Relaxed structures from a DFT study of interstitial H near the interface of HfO2 on Si(001)

They can include metastable forms and reference structures, such as a clean host or a free molecule. Learned potentials proposed many of the starting structures, and made any amorphous part.

A periodic cell (H5Hf39O90Si104, charge +1), relaxed in HSE06:
238
Lattice="10.8885 0 0 0 10.8885 0 -0.3885 -0.5417 31.6355" pbc="T T T"
O 6.563 9.62 0.045
O 1.39 9.361 0.172
O 1.219 4.145 0.325
Si 7.683 8.412 0.404
Si 0.204 10.47 0.393
Si 5.468 10.78 0.504
Si 2.431 3.068 0.556
Si 5.88 4.964 0.733
Si 0.008 5.192 0.656
Si 2.456 8.24 0.699
Si 7.503 3.186 0.787
Si 1.264 1.306 1.677
Si 9.381 9.483 1.712
Si 6.617 1.366 1.937
Si 4.023 4.095 1.928
Si 6.74 6.802 1.892
Si 3.985 9.534 1.886
Si 9.346 4.044 1.959
Si 1.187 6.758 1.958
Si 10.759 2.585 3.137
Si 2.588 0.027 3.18
Si 8.084 -0.018 3.151
Si 5.333 8.138 3.219
Si 10.676 8.152 3.202
Si 5.257 2.676 3.319
Si 2.629 5.443 3.254
Si 8.083 5.488 3.31
Si 1.247 3.981 4.488
Si 1.183 9.537 4.515
Si 6.712 9.516 4.537
Si 3.909 1.319 4.639
Si 9.404 1.312 4.57
Si 6.665 4.083 4.593
Si 3.97 6.802 4.599
Si 9.424 6.822 4.659
Si 5.329 -0.038 5.919
Si 10.748 -0.023 5.943
Si 8.035 2.698 5.916
Si 10.774 5.331 5.857
Si 2.6 8.213 5.873
Si 2.56 2.697 5.957
Si 5.303 5.429 5.963
Si 8.017 8.165 5.961
Si 1.45 6.569 7.082
Si 1.193 1.35 7.301
Si 6.651 1.354 7.291
Si 3.944 4.048 7.312
Si 9.397 4.055 7.28
Si 6.653 6.809 7.303
Si 3.951 9.516 7.287
Si 9.317 9.579 7.31
H 0.31 7.332 7.894
Si 2.582 -0.001 8.614
Si 8.028 5.437 8.61
Si 7.972 0.019 8.699
Si 5.297 2.693 8.669
Si 10.728 2.704 8.656
Si 2.619 5.384 8.725
Si 5.279 8.148 8.655
Si 10.509 8.354 8.898
Si 3.898 1.339 10.019
Si 9.37 1.372 10.026
Si 1.175 4.051 10.044
Si 6.674 4.095 9.981
Si 3.958 6.799 10.049
Si 6.6 9.512 10.036
Si 1.269 9.558 10.035
Si 9.297 6.743 10.096
Si -0.133 0.018 11.36
Si 5.224 -0.022 11.393
Si 2.544 2.687 11.4
Si 8.023 2.765 11.354
Si 5.314 5.405 11.382
Si 10.729 5.419 11.425
Si 2.574 8.15 11.385
Si 7.909 8.11 11.404
Si 6.583 1.442 12.626
Si 9.353 9.505 12.596
Si 3.939 4.043 12.722
Si 1.241 6.781 12.738
Si 1.195 1.343 12.807
Si 9.362 4.069 12.804
Si 6.604 6.734 12.832
Si 3.882 9.498 12.799
Si 7.981 0.057 13.808
Si 10.683 8.155 13.961
Si 5.268 2.704 14.126
Si 2.646 5.419 14.091
Si 2.535 -0.024 14.195
Si -0.134 2.737 14.174
Si 7.99 5.378 14.21
Si 5.203 8.093 14.154
Si 6.672 9.604 15.146
Si 9.232 1.328 15.299
Si 9.458 6.777 15.409
Si 1.11 9.424 15.426
Si 3.958 1.315 15.55
Si 1.306 4.103 15.505
Si 6.584 4.03 15.6
Si 3.908 6.726 15.635
Si 8.096 8.351 16.429
Si 1.968 7.617 16.647
Si 10.311 10.601 16.552
Si 5.536 -0.006 16.74
Si 0.324 5.869 16.707
Si 7.668 2.298 16.774
Si 2.898 2.965 16.875
Si 5.128 5.207 17.095
O 9.165 9.489 17.184
O 6.622 1.116 17.299
O 6.953 7.668 17.312
O 4.014 4.023 17.535
O 4.977 9.91 17.945
O 10.573 0.421 18.009
H 8.367 2.837 17.964
H 2.163 8.045 18.048
O -0.041 5.409 18.204
O 2.326 2.31 18.251
O 5.716 5.759 18.514
Hf 5.96 8 19.035
Hf 9.215 10.226 19.299
Hf 0.984 1.395 19.45
O 7.71 8.97 19.398
O 1.657 10.293 19.523
O 3.892 7.891 19.561
Hf 3.66 9.999 19.699
O 10.559 2.832 19.773
O 8.563 6.14 19.843
O 8.069 0.886 19.877
O 4.315 1.059 19.939
O 5.958 3.008 20.033
Hf 10.096 4.849 19.955
Hf 3.933 3.167 20.223
O 10.098 8.742 20.293
Hf 6.816 4.948 20.448
O 2.471 4.556 20.483
O 8.492 3.769 20.643
O 5.476 9.718 20.6
O 6.506 7.118 20.734
O 10.475 0.374 20.764
Hf 6.232 0.885 20.77
O 4.801 5.052 21.049
O 2.078 1.976 21.051
Hf 3.318 6.609 21.126
Hf 8.372 7.841 21.162
Hf 9.194 2.003 21.367
O 0.327 5.271 21.529
Hf 0.837 9.569 21.461
O 1.5 7.639 21.567
O 2.924 10.072 21.619
O 7.599 9.887 21.881
O 7.299 1.927 22.176
O 4.034 2.874 22.243
Hf 1.639 3.806 22.276
O 4.4 7.667 22.309
O 9.119 6.347 22.41
O -0.239 2.814 22.546
O 6.885 4.938 22.49
O 5.229 0.458 22.633
Hf 3.184 0.863 22.729
Hf 5.684 9.099 22.741
O 10.161 8.73 22.832
O 3.022 5.433 22.922
Hf 0.139 6.76 22.988
Hf 5.003 4.527 23.221
O 7.403 7.961 23.239
O 1.056 -0.266 23.259
O 9.215 0.758 23.385
O 2.018 2.247 23.66
Hf 8.601 9.751 23.704
O 0.848 5.037 24.045
Hf 7.818 6.006 24.013
Hf 0.193 1.47 24.075
Hf 6.762 1.49 24.085
O 1.614 7.717 24.334
O 5.976 3.248 24.4
O 6.651 10.355 24.428
O 3.294 -0.262 24.474
O 5.716 5.99 24.507
O 4.962 8.574 24.741
O 9.913 6.644 24.828
Hf 2.599 5.981 24.931
O 3.653 4.236 25.076
O 8.531 4.413 25.203
Hf 1.641 9.576 25.225
O 0.229 2.847 25.53
O 5.11 1.337 25.58
O 8.845 9.602 25.691
O 0.723 0.396 25.78
O 7.974 1.51 25.752
Hf 10.493 4.788 25.753
O 7.632 7.026 25.848
Hf 4.797 10.267 25.858
Hf 5.657 7.244 26.099
Hf 4.365 2.991 26.398
O 1.393 5.627 26.524
O 3.637 6.807 26.486
Hf 9.398 7.761 26.554
O 0.332 8.711 26.711
O 3.06 9.456 26.738
Hf 7.781 3.288 26.841
O 5.919 4.183 26.897
O 6.211 9.183 27.037
Hf 8.011 -0.126 27.291
Hf 0.473 1.817 27.346
O 2.494 2.685 27.337
O 9.762 3.375 27.347
O 9.893 5.981 27.501
O 4.487 0.31 27.927
O 9.823 0.478 27.856
O 7.114 1.707 28.015
Hf 2.283 6.611 28.091
O 6.068 6.738 28.132
O 8.894 8.886 28.202
O 1.428 0.196 28.535
O 7.812 4.333 28.727
O 3.649 5.274 28.698
Hf -0.082 9.704 28.669
Hf 3.1 9.892 28.702
O 4.718 2.942 28.756
Hf 5.83 4.878 28.878
Hf 10.064 4.606 29.012
O 1.647 8.419 28.951
O 0.513 2.954 29.083
O 6.955 -0.439 29.152
Hf 2.487 3.595 29.157
O 1.177 5.33 29.178
Hf 6.393 8.493 29.166
Hf 5.632 1.153 29.258
O 4.437 8.574 29.352
O 7.505 7.399 30.513
O 10.237 10.205 30.519
O 4.609 0.13 30.779
O 2.765 2.423 30.75
O 5.398 4.825 30.811
O 9.788 5.084 30.924
H 7.349 2.28 30.962
H 2.719 7.012 31.188

A periodic cell (H5Hf39O90Si104, net moment 1 μB), relaxed in HSE06:
238
Lattice="10.8885 0 0 0 10.8885 0 -0.3885 -0.5417 31.6355" pbc="T T T"
O 1.35 9.321 0.169
O 1.206 4.122 0.303
Si 7.667 8.384 0.385
Si 0.188 10.455 0.397
Si 5.395 10.713 0.446
Si 2.426 3.055 0.548
Si 5.858 4.957 0.732
Si 0 5.168 0.66
Si 2.417 8.203 0.704
Si 7.467 3.166 0.766
Si 1.26 1.283 1.669
Si 9.35 9.473 1.703
Si 6.561 1.326 1.874
Si 9.327 4.01 1.939
Si 4 4.087 1.929
Si 6.741 6.783 1.883
Si 3.954 9.493 1.883
Si 1.16 6.729 1.974
Si 8.04 -0.031 3.128
Si 10.746 2.558 3.121
Si 2.572 0.001 3.18
Si 5.329 8.111 3.204
Si 10.646 8.137 3.202
Si 5.236 2.648 3.297
Si 2.61 5.423 3.267
Si 8.078 5.462 3.301
Si 1.214 3.962 4.486
Si 1.168 9.51 4.519
Si 6.685 9.501 4.532
Si 3.889 1.301 4.635
Si 9.376 1.294 4.551
Si 6.65 4.057 4.577
Si 3.963 6.79 4.586
Si 9.407 6.799 4.663
Si 5.306 -0.054 5.922
Si 10.718 -0.045 5.931
Si 8.021 2.683 5.91
Si 10.771 5.318 5.859
Si 5.286 5.407 5.95
Si 2.593 8.17 5.86
Si 2.538 2.683 5.951
Si 7.999 8.155 5.953
Si 1.471 6.517 7.06
Si 1.169 1.332 7.29
Si 6.635 1.341 7.29
Si 3.932 4.028 7.304
Si 9.38 4.048 7.272
Si 6.636 6.793 7.291
Si 3.919 9.496 7.279
Si 9.292 9.569 7.309
H 0.458 7.413 7.963
Si 2.551 -0.021 8.612
Si 10.712 2.697 8.648
Si 8.017 5.432 8.606
Si 5.258 8.136 8.644
Si 7.959 0.007 8.684
Si 5.285 2.679 8.654
Si 2.619 5.36 8.697
Si 10.453 8.388 8.912
Si 3.878 1.329 10.004
Si 9.354 1.362 10.018
Si 1.167 4.05 10.029
Si 6.655 4.092 9.97
Si 3.932 6.787 10.036
Si 6.588 9.502 10.023
Si 1.217 9.57 10.044
Si 9.279 6.756 10.085
Si 8.009 2.765 11.341
Si 5.209 -0.028 11.377
Si 10.742 0.031 11.371
Si 2.529 2.683 11.388
Si 5.297 5.406 11.373
Si 10.714 5.421 11.401
Si 7.895 8.102 11.397
Si 2.55 8.154 11.362
Si 6.569 1.438 12.615
Si 9.336 9.505 12.587
Si 3.923 4.041 12.711
Si 1.227 6.781 12.721
Si 1.177 1.358 12.812
Si 9.349 4.076 12.79
Si 6.583 6.74 12.828
Si 3.861 9.497 12.785
Si 7.97 0.057 13.803
Si 10.671 8.157 13.95
Si 5.256 2.705 14.116
Si 2.632 5.422 14.083
Si 5.182 8.096 14.15
Si 2.523 -0.017 14.186
Si -0.145 2.755 14.176
Si 7.977 5.384 14.2
Si 6.66 9.606 15.142
Si 9.223 1.333 15.293
Si 9.451 6.779 15.403
Si 1.099 9.428 15.416
Si 3.949 1.316 15.547
Si 1.298 4.114 15.511
Si 6.574 4.034 15.59
Si 3.894 6.729 15.634
Si 8.094 8.358 16.42
Si 10.307 -0.279 16.548
Si 1.959 7.627 16.647
Si 5.533 -0.002 16.738
Si 0.317 5.879 16.71
Si 7.659 2.304 16.766
Si 2.897 2.972 16.874
Si 5.124 5.211 17.093
O 9.158 9.499 17.188
O 6.616 1.122 17.304
O 6.962 7.673 17.319
O 4.016 4.024 17.55
O 10.578 0.422 18.012
H 8.355 2.845 17.958
H 2.155 8.061 18.047
O 4.984 9.914 17.955
O -0.043 5.422 18.215
O 2.33 2.319 18.258
O 5.719 5.763 18.516
Hf 5.968 8.005 19.031
Hf 9.219 10.232 19.301
Hf 0.989 1.401 19.449
O 7.715 8.976 19.407
O 1.668 10.304 19.534
O 3.901 7.902 19.571
Hf 3.673 10.01 19.703
O 10.566 2.84 19.781
O 8.076 0.893 19.887
O 4.321 1.072 19.945
O 8.571 6.145 19.855
O 5.964 3.015 20.047
Hf 10.107 4.857 19.963
Hf 3.935 3.178 20.217
O 10.104 8.752 20.303
O 2.48 4.572 20.488
Hf 6.825 4.958 20.452
O 5.486 9.736 20.614
O 8.499 3.775 20.65
O 6.512 7.124 20.734
O 10.482 0.382 20.768
Hf 6.238 0.904 20.778
O 2.083 1.987 21.053
O 4.811 5.065 21.055
Hf 3.333 6.625 21.134
Hf 8.375 7.85 21.167
Hf 9.206 2.01 21.375
O 0.339 5.28 21.54
Hf 0.849 9.584 21.469
O 1.513 7.651 21.573
O 2.937 10.08 21.626
O 7.617 9.89 21.888
O 7.312 1.934 22.191
O 4.032 2.893 22.243
Hf 1.656 3.818 22.282
O 4.416 7.68 22.321
O 9.136 6.36 22.419
O 6.896 4.944 22.498
O 5.237 0.475 22.643
O -0.227 2.825 22.553
Hf 3.19 0.872 22.736
O 10.185 8.743 22.847
Hf 5.698 9.117 22.752
O 3.034 5.45 22.93
Hf 0.157 6.773 22.996
Hf 5.01 4.541 23.223
O 7.415 7.965 23.242
O 1.078 -0.239 23.258
O 9.233 0.765 23.393
O 2.033 2.262 23.669
Hf 8.617 9.759 23.712
Hf 7.839 6.012 24.02
Hf 0.208 1.485 24.083
Hf 6.772 1.493 24.1
O 0.867 5.053 24.058
O 1.633 7.738 24.343
O 5.953 3.243 24.407
O 6.675 10.361 24.421
O 3.31 -0.249 24.487
O 5.74 5.995 24.517
O 9.936 6.654 24.838
O 4.98 8.59 24.756
Hf 2.614 6.005 24.945
O 3.667 4.26 25.083
O 8.552 4.421 25.221
Hf 1.665 9.589 25.256
O 0.253 2.862 25.539
O 5.136 1.332 25.606
O 8.863 9.614 25.701
O 0.738 0.409 25.787
O 7.99 1.518 25.764
Hf 10.521 4.806 25.768
O 7.659 7.046 25.843
Hf 4.793 10.271 25.892
Hf 5.686 7.256 26.103
Hf 4.399 3.009 26.387
O 1.418 5.665 26.544
O 3.666 6.834 26.488
Hf 9.421 7.774 26.566
O 0.352 8.723 26.722
O 3.064 9.495 26.777
Hf 7.818 3.287 26.864
O 5.957 4.178 26.904
O 6.234 9.19 27.049
Hf 8.032 -0.134 27.312
O 2.531 2.696 27.338
Hf 0.502 1.828 27.356
O 9.797 3.391 27.36
O 9.91 5.995 27.511
O 4.518 0.307 27.948
O 9.843 0.497 27.861
O 7.13 1.697 28.032
Hf 2.347 6.654 28.116
O 6.122 6.728 28.121
O 8.918 8.905 28.207
O 1.452 0.216 28.546
O 7.841 4.324 28.743
O 3.693 5.278 28.681
Hf -0.052 9.722 28.681
O 4.752 2.94 28.768
Hf 3.137 9.923 28.79
Hf 5.867 4.878 28.888
Hf 10.114 4.626 29.023
O 1.661 8.453 28.979
O 0.554 2.975 29.084
O 6.958 -0.451 29.18
Hf 2.528 3.609 29.158
O 1.223 5.356 29.183
Hf 6.379 8.479 29.177
Hf 5.658 1.156 29.277
O 4.401 8.46 29.262
O 7.511 7.374 30.493
O 10.243 10.217 30.519
O 4.485 -0.011 30.675
O 2.787 2.426 30.748
O 5.39 4.833 30.809
H 7.294 2.279 30.926
O 9.802 5.094 30.922
H 2.683 6.982 31.188
O 6.118 9.021 31.605

A periodic cell (H5Hf39O90Si104, charge -1), relaxed in HSE06:
238
Lattice="10.8885 0 0 0 10.8885 0 -0.3885 -0.5417 31.6355" pbc="T T T"
O 1.308 9.338 0.164
O 1.191 4.129 0.288
Si 7.615 8.371 0.4
Si 0.16 10.489 0.407
Si 5.345 10.699 0.442
Si 2.413 3.07 0.563
Si 10.868 5.165 0.673
Si 2.376 8.219 0.702
Si 7.443 3.184 0.777
Si 5.848 4.977 0.756
Si 1.241 1.308 1.689
Si 9.309 9.488 1.675
Si 6.521 1.333 1.857
Si 3.98 4.108 1.945
Si 6.726 6.781 1.941
Si 3.911 9.497 1.891
Si 9.29 4.05 1.972
Si 1.132 6.736 1.972
Si 7.995 -0.032 3.116
Si 10.714 2.585 3.139
Si 2.55 0.019 3.191
Si 5.265 8.106 3.222
Si 10.625 8.174 3.155
Si 5.225 2.668 3.307
Si 2.574 5.43 3.286
Si 8.153 5.562 3.395
Si 9.342 1.292 4.542
Si 1.195 3.963 4.526
Si 6.663 4.092 4.549
Si 1.147 9.514 4.502
Si 6.619 9.513 4.523
Si 3.877 1.317 4.638
Si 3.905 6.792 4.631
Si 9.569 6.986 4.856
Si 5.268 -0.052 5.922
Si 10.678 -0.066 5.911
Si 7.982 2.676 5.896
Si 10.778 5.308 5.934
Si 5.262 5.388 5.942
H 10.524 7.928 5.882
Si 2.494 8.15 5.907
Si 2.518 2.668 5.96
Si 7.905 8.187 5.954
Si 1.138 1.306 7.28
Si 6.628 1.314 7.284
Si 3.888 4.04 7.311
Si 9.357 4.009 7.267
Si 1.171 6.755 7.278
Si 6.598 6.779 7.288
Si 3.89 9.475 7.263
Si 9.331 9.473 7.295
Si 2.53 -0.047 8.607
Si 5.263 2.67 8.646
Si 8.005 5.414 8.594
Si 5.231 8.117 8.645
Si 10.691 8.106 8.639
Si 7.985 -0.037 8.662
Si 10.696 2.674 8.651
Si 2.543 5.417 8.669
Si 3.87 1.302 9.99
Si 9.344 1.332 10.016
Si 1.172 4.031 10.016
Si 6.649 4.069 9.959
Si 9.342 6.74 10.01
Si 3.917 6.757 10.036
Si 1.189 9.476 9.974
Si 6.587 9.482 10.002
Si 10.743 -0.028 11.327
Si 8.005 2.741 11.335
Si 7.928 8.073 11.339
Si 5.211 -0.052 11.364
Si 2.528 2.659 11.374
Si 5.296 5.381 11.364
Si 10.709 5.392 11.387
Si 2.545 8.136 11.354
Si 6.567 1.414 12.609
Si 9.337 9.474 12.569
Si 3.923 4.013 12.703
Si 1.225 6.754 12.709
Si 1.181 1.307 12.776
Si 9.353 4.047 12.781
Si 6.614 6.715 12.79
Si 3.867 9.471 12.774
Si 7.973 0.028 13.789
Si 10.673 8.131 13.941
Si 5.257 2.681 14.113
Si 2.633 5.396 14.071
Si 5.207 8.069 14.123
Si 2.529 -0.045 14.177
Si -0.136 2.711 14.15
Si 7.986 5.362 14.19
Si 6.669 9.579 15.137
Si 9.232 1.301 15.28
Si 9.457 6.756 15.4
Si 1.104 9.402 15.411
Si 3.952 1.291 15.545
Si 1.302 4.08 15.497
Si 6.58 4.013 15.582
Si 3.911 6.702 15.611
Si 8.107 8.339 16.421
Si 10.317 10.588 16.549
Si 1.974 7.598 16.63
Si 5.543 -0.023 16.732
Si 7.67 2.28 16.749
Si 0.326 5.85 16.701
Si 2.905 2.953 16.87
Si 5.133 5.192 17.088
O 9.168 9.48 17.196
O 6.628 1.1 17.298
O 6.978 7.659 17.329
O 4.021 4.007 17.55
H 8.369 2.82 17.942
O 10.585 0.409 18.014
H 2.176 8.024 18.033
O 4.998 9.899 17.962
O -0.033 5.408 18.213
O 2.333 2.31 18.259
O 5.721 5.751 18.514
Hf 5.974 8 19.027
Hf 9.223 10.229 19.305
O 7.717 8.975 19.414
Hf 0.995 1.397 19.45
O 1.679 10.303 19.543
O 3.91 7.903 19.581
Hf 3.685 10.011 19.711
O 10.573 2.837 19.785
O 8.082 0.892 19.895
O 4.332 1.074 19.947
O 8.583 6.144 19.867
Hf 10.118 4.856 19.966
O 5.971 3.016 20.062
Hf 3.94 3.18 20.224
O 10.105 8.754 20.318
O 2.488 4.577 20.494
Hf 6.833 4.957 20.459
O 5.493 9.741 20.628
O 8.509 3.775 20.656
O 6.518 7.118 20.731
O 10.489 0.381 20.772
Hf 6.246 0.906 20.79
O 2.089 1.99 21.055
O 4.818 5.068 21.063
Hf 3.344 6.631 21.147
Hf 8.374 7.851 21.176
Hf 9.216 2.009 21.382
O 0.345 5.286 21.547
Hf 0.858 9.59 21.479
O 1.523 7.656 21.582
O 2.948 10.082 21.633
O 7.626 9.895 21.897
O 7.324 1.933 22.204
O 4.033 2.902 22.25
Hf 1.666 3.825 22.29
O 4.43 7.683 22.333
O 9.147 6.371 22.434
O 6.906 4.951 22.506
O -0.219 2.832 22.557
O 5.24 0.485 22.651
Hf 3.192 0.876 22.748
Hf 5.704 9.13 22.77
O 3.041 5.457 22.941
O 10.204 8.755 22.867
Hf 0.168 6.78 23.008
Hf 5.017 4.551 23.234
O 7.42 7.97 23.246
O 1.094 -0.217 23.255
O 9.248 0.768 23.403
O 2.041 2.275 23.678
Hf 8.626 9.764 23.723
Hf 7.851 6.018 24.035
Hf 0.217 1.497 24.094
Hf 6.78 1.499 24.117
O 0.876 5.062 24.071
O 1.647 7.747 24.35
O 5.953 3.247 24.408
O 6.685 10.368 24.423
O 3.32 -0.239 24.496
O 5.754 6.002 24.529
O 4.988 8.602 24.77
O 9.948 6.663 24.851
Hf 2.623 6.016 24.966
O 3.679 4.273 25.099
O 8.563 4.43 25.24
Hf 1.671 9.596 25.274
O 0.264 2.877 25.548
O 5.146 1.338 25.627
O 8.86 9.622 25.713
O 0.747 0.423 25.791
O 7.994 1.526 25.776
Hf 10.535 4.822 25.788
O 7.673 7.061 25.847
Hf 4.787 10.279 25.918
Hf 5.701 7.267 26.117
Hf 4.411 3.019 26.406
O 3.681 6.851 26.496
O 1.434 5.691 26.566
Hf 9.435 7.787 26.582
O 0.356 8.741 26.717
O 3.059 9.517 26.791
Hf 7.834 3.29 26.888
O 5.975 4.178 26.919
O 6.232 9.193 27.064
Hf 8.036 -0.138 27.336
Hf 0.513 1.841 27.367
O 2.547 2.707 27.352
O 9.815 3.406 27.373
O 9.918 6.009 27.525
O 9.847 0.515 27.862
O 4.528 0.307 27.969
O 7.137 1.69 28.05
Hf 2.395 6.686 28.149
O 6.139 6.729 28.127
O 8.937 8.921 28.219
O 1.459 0.236 28.55
O 3.719 5.277 28.68
Hf -0.048 9.743 28.704
O 4.77 2.94 28.786
O 7.856 4.322 28.756
Hf 3.138 9.948 28.831
Hf 5.887 4.882 28.916
Hf 10.143 4.643 29.041
O 1.647 8.48 28.99
O 0.572 2.991 29.09
O 6.949 -0.464 29.199
Hf 2.544 3.621 29.177
O 1.25 5.378 29.195
O 4.338 8.393 29.205
Hf 6.33 8.472 29.208
Hf 5.673 1.159 29.306
O 7.457 7.352 30.502
O 10.241 10.272 30.519
O 4.424 -0.066 30.637
O 2.788 2.435 30.762
O 5.386 4.854 30.824
H 7.226 2.284 30.92
O 9.798 5.103 30.925
H 2.648 7.02 31.175
O 6.058 9.002 31.572

A periodic cell (H5Hf39O90Si104, net moment 1 μB), relaxed in HSE06:
238
Lattice="10.8885 0 0 0 10.8885 0 -0.3885 -0.5417 31.6355" pbc="T T T"
O 1.329 9.35 0.175
O 1.192 4.131 0.308
Si 7.64 8.401 0.398
Si 0.175 10.495 0.398
Si 5.373 10.727 0.448
Si 2.419 3.076 0.561
Si 10.879 5.183 0.664
Si 2.401 8.233 0.7
Si 7.472 3.193 0.795
Si 5.865 4.981 0.76
Si 1.251 1.313 1.691
Si 9.327 9.505 1.68
Si 6.544 1.346 1.872
Si 3.99 4.117 1.941
Si 6.724 6.816 1.935
Si 3.932 9.516 1.891
Si 9.327 4.045 1.975
Si 1.152 6.747 1.965
Si 8.014 -0.019 3.125
Si 2.562 0.025 3.194
Si 10.735 2.586 3.156
Si 5.272 8.127 3.237
Si 10.639 8.18 3.152
Si 5.227 2.672 3.3
Si 2.588 5.441 3.282
Si 8.085 5.499 3.349
Si 1.209 3.982 4.527
Si 1.155 9.521 4.511
Si 6.636 9.531 4.528
Si 3.881 1.328 4.643
Si 9.355 1.298 4.553
Si 6.641 4.076 4.592
Si 3.909 6.802 4.633
Si 9.48 6.925 4.752
H 10.438 7.744 5.793
Si 10.687 -0.057 5.926
Si 5.276 -0.041 5.929
Si 7.995 2.674 5.913
Si 10.782 5.324 5.942
Si 2.5 8.153 5.919
Si 2.525 2.683 5.97
Si 5.258 5.407 5.961
Si 7.919 8.198 5.964
Si 1.151 1.315 7.289
Si 6.632 1.32 7.298
Si 3.896 4.046 7.325
Si 9.353 4.025 7.277
Si 1.198 6.741 7.305
Si 6.611 6.785 7.3
Si 3.894 9.488 7.271
Si 9.325 9.498 7.32
Si 2.539 -0.036 8.617
Si 8.006 5.421 8.611
Si 5.239 8.13 8.648
Si 10.696 8.108 8.645
Si 7.983 -0.025 8.686
Si 5.269 2.676 8.661
Si 10.706 2.686 8.653
Si 2.559 5.411 8.697
Si 3.876 1.31 10.003
Si 9.354 1.346 10.022
Si 1.174 4.034 10.033
Si 6.651 4.075 9.973
Si 9.345 6.745 10.019
Si 3.928 6.77 10.046
Si 1.196 9.485 9.976
Si 6.589 9.486 10.018
Si -0.14 -0.022 11.331
Si 8.009 2.747 11.345
Si 7.932 8.078 11.35
Si 5.214 -0.045 11.376
Si 2.532 2.663 11.387
Si 5.3 5.389 11.375
Si 10.711 5.399 11.398
Si 2.548 8.144 11.36
Si 6.571 1.42 12.616
Si 9.341 9.482 12.575
Si 3.926 4.021 12.711
Si 1.229 6.761 12.716
Si 1.184 1.31 12.784
Si 9.356 4.053 12.79
Si 6.617 6.721 12.8
Si 3.868 9.477 12.782
Si 7.976 0.034 13.794
Si 10.675 8.138 13.945
Si 5.26 2.687 14.118
Si 2.635 5.402 14.078
Si 5.208 8.073 14.129
Si 2.531 -0.041 14.185
Si -0.135 2.715 14.156
Si 7.988 5.365 14.197
Si 6.669 9.585 15.14
Si 9.232 1.306 15.284
Si 9.458 6.762 15.402
Si 1.105 9.406 15.415
Si 3.954 1.297 15.548
Si 1.303 4.084 15.499
Si 6.582 4.017 15.588
Si 3.912 6.707 15.616
Si 8.104 8.341 16.423
Si 10.315 10.59 16.55
Si 1.974 7.601 16.633
Si 5.541 -0.02 16.735
Si 0.325 5.854 16.701
Si 7.671 2.284 16.756
Si 2.903 2.956 16.872
Si 5.133 5.195 17.091
O 9.166 9.482 17.192
O 6.627 1.103 17.297
O 6.97 7.661 17.323
O 4.02 4.011 17.546
H 8.37 2.823 17.947
O 10.582 0.411 18.012
H 2.174 8.028 18.035
O 4.993 9.901 17.957
O -0.035 5.406 18.209
O 2.333 2.31 18.258
O 5.721 5.751 18.515
Hf 5.971 7.999 19.03
Hf 9.221 10.227 19.303
Hf 0.992 1.395 19.45
O 7.716 8.972 19.41
O 1.673 10.299 19.538
O 3.905 7.898 19.575
Hf 3.678 10.006 19.707
O 10.569 2.834 19.784
O 8.079 0.889 19.891
O 4.326 1.068 19.946
O 8.578 6.142 19.859
Hf 10.112 4.852 19.961
O 5.968 3.012 20.053
Hf 3.938 3.175 20.221
O 10.105 8.749 20.309
O 2.484 4.569 20.491
Hf 6.828 4.953 20.455
O 5.489 9.733 20.62
O 8.504 3.772 20.652
O 6.515 7.117 20.733
O 10.485 0.378 20.771
Hf 6.242 0.901 20.783
O 2.087 1.985 21.055
O 4.814 5.062 21.059
Hf 3.337 6.624 21.139
Hf 8.376 7.846 21.17
Hf 9.21 2.007 21.378
O 0.34 5.279 21.542
Hf 0.852 9.583 21.473
O 1.517 7.65 21.578
O 2.941 10.078 21.629
O 7.62 9.89 21.893
O 7.316 1.932 22.197
O 4.036 2.891 22.247
Hf 1.658 3.817 22.285
O 4.421 7.677 22.326
O 9.139 6.361 22.426
O 6.899 4.942 22.503
O 5.238 0.475 22.647
O -0.224 2.825 22.556
Hf 3.191 0.871 22.74
Hf 5.7 9.118 22.757
O 3.036 5.45 22.934
O 10.19 8.744 22.855
Hf 0.16 6.773 23
Hf 5.012 4.542 23.227
O 7.416 7.964 23.244
O 1.082 -0.236 23.26
O 9.238 0.764 23.399
O 2.036 2.264 23.673
Hf 8.62 9.759 23.716
Hf 7.841 6.013 24.025
Hf 0.211 1.486 24.088
Hf 6.773 1.494 24.106
O 0.869 5.054 24.063
O 1.637 7.739 24.348
O 5.953 3.245 24.417
O 6.677 10.362 24.425
O 3.314 -0.251 24.489
O 5.743 5.994 24.523
O 9.939 6.656 24.845
O 4.982 8.589 24.762
Hf 2.616 6.007 24.952
O 3.668 4.261 25.085
O 8.554 4.423 25.229
Hf 1.667 9.59 25.261
O 0.257 2.866 25.544
O 5.135 1.331 25.609
O 8.861 9.615 25.707
O 0.744 0.414 25.791
O 7.988 1.52 25.77
Hf 10.524 4.81 25.775
O 7.663 7.049 25.847
Hf 4.793 10.271 25.897
Hf 5.689 7.255 26.109
Hf 4.403 3.012 26.387
O 3.669 6.833 26.496
O 1.422 5.669 26.554
Hf 9.424 7.777 26.572
O 0.353 8.729 26.725
O 3.064 9.499 26.782
Hf 7.819 3.29 26.871
O 5.956 4.178 26.917
O 6.233 9.19 27.057
Hf 8.032 -0.134 27.32
O 2.54 2.703 27.346
Hf 0.505 1.833 27.36
O 9.799 3.394 27.366
O 9.911 5.998 27.518
O 9.844 0.503 27.859
O 4.519 0.313 27.952
O 7.13 1.696 28.039
Hf 2.355 6.662 28.128
O 6.127 6.727 28.127
O 8.924 8.91 28.215
O 1.455 0.224 28.547
O 7.844 4.324 28.75
O 3.699 5.285 28.701
Hf -0.051 9.73 28.687
O 4.759 2.947 28.797
Hf 3.136 9.932 28.798
Hf 5.872 4.88 28.908
Hf 10.117 4.629 29.028
O 1.657 8.462 28.986
O 0.558 2.98 29.087
O 6.955 -0.453 29.189
Hf 2.531 3.616 29.166
O 1.226 5.364 29.191
Hf 6.365 8.479 29.184
Hf 5.659 1.157 29.283
O 4.388 8.45 29.255
O 7.482 7.373 30.511
O 10.244 10.26 30.516
O 4.46 -0.014 30.667
O 2.782 2.44 30.763
O 5.416 4.863 30.836
O 9.789 5.096 30.926
H 7.316 2.325 30.955
H 2.67 7.024 31.179
O 6.091 9.032 31.61
